Crystal & Space group & System & Functional & Result \\
\hline
MgRhF6 & R-3 & (0001) surface, ending in 3 F over Rh, from the bulk band edges & r2SCAN & ionisation energy 9.1 eV \\
HgMgS₂ & Cm & (101̄) slab, S termination above MgHgS and, on the other side, HgMgS2 termination above MgHgS & r2SCAN & γ_avg 0.39 J/m2; occupied surface-state energy relative to the VBM 0.27 eV; isotropic part of the mean tensile surface stress 0.0 N/m \\